formula, symmetry, case, method, remark, result
C, "Fd-3m, #227", "As-N pair (As_C–N_C), charge +1, spin 1/2, about Cs symmetry, nucleus: C with 4 C at 1.53 to 1.55 Å, 2.33 Å from the atom with the most spin, mean of 2 alike", r²SCAN on HSE06 geometries, -, local spin population from Voronoi analysis 0.035 electrons
F⁻-induced Si–Ge bond scission in the SiGe model cluster Si(OH)3-Ge(GeH3)3 in water, -, "microsolvated by 3 extra waters, 1 mol/L etchant, associative route", PBE0-D3(BJ)/SMD//B3LYP-D4, this method missed its lab check, ΔG of the product complex vs. separated reactants (25 °C) -44.9 kJ/mol
ferroelectric Pca2_1 Hf0.5Zr0.5O2(001) film sandwiched between Ti-terminated TiN(111) electrodes under short-circuit conditions, -, "8 cation planes thick, ordered alloy, rock-salt TiN strained to the film, abrupt single-domain model, polarization relative to cubic fluorite, W in place of the metal of the electrode's first plane at the top interface, polarized away from the top interface", spin-polarized r²SCAN+rVV10 on geometries relaxed without spin, the same calculation in HSE06 missed its lab check; the film became distorted at an interface, Schottky barrier for electrons ΦBn (P away from the contact) 1.33 eV; conduction-band offset from the electrode Fermi level (P toward the interface) 0.37 eV; p-type Schottky barrier with polarisation pointing away from the interface 3.24 eV; hole Schottky barrier height with polarization pointing toward the interface 4.19 eV
one additional Ge atom in an amorphous SiOₓ network with x = 1.5, -, "q = +1 e, Fermi level in mid-gap, arithmetic mean over the global-minimum sites of the cells", PBEsol on r²SCAN geometries, not checked against measurements; the glass is a bond-switching model; charge or spin leaves the guest in some cells, insertion energy relative to bulk Ge 3.07 eV; E_sol (ref. free Ge atom) -1.07 eV
"Si(100)-(2×1), with one H on each dimer atom", -, "reaction Si-H* + Sn(iPr)(NMe2)3 → Si-Sn(iPr)(NMe2)2* + HNMe2 (ligand exchange on a hydrogen-ended surface), 1.18 nm² cell", HSE06-D3(BJ)//r²SCAN+rVV10, not checked against measurements, transition-state energy above the adsorbed reactants 0.38 eV; transition-state energy relative to the separated reactants -0.43 eV; transition-state energy relative to the adsorbed products 0.29 eV
surface-hydroxylated anatase TiO2(001) (4.7 OH_t/nm²), -, "Xe atom (bonded to 2 F) of intact adsorbed XeF2, areal coverage of 0.78 per square nanometer", r²SCAN ΔSCF on r²SCAN+rVV10 geometries, "not checked against measurements; the real surface's full reconstruction is left out; at best metastable, as a reacted form is lower; less sure, as electrons probably drifted into a level that the hole pulls down", "EB(Xe 3d5/2) − EB(Xe 3d5/2 of Xe bonded to 2 F in gas-phase XeF2) -1.60 eV; Xe 3d5/2 BE shift due to final-state effects, referenced to Xe with 2 bonded F neighbors in XeF2 vapor -2.13 eV"
pristine Nb(110) surface, -, "reaction H2O → OH* + H* (dissociative adsorption), 1.23 nm² simulation cell", r²SCAN+rVV10, -, net Bader charge of the reacting O atom at the saddle point -1.28 e; net Bader charge of the reacting H atom at the saddle point 0.29 e
adsorbate-free Mo(110), -, "band of the C-H stretch of CH3 bonded to In and Mo (the lower in wavenumber of 2 such; one mode per cell) at the reacting site after the step InMe3 → InMe2* + Me*, slab model with a cell area of 1.1 nm²", rev-vdW-DF2, not checked against measurements; the product may have lower forms, infrared intensity per cell for polarization perpendicular to the surface 2.9 km/mol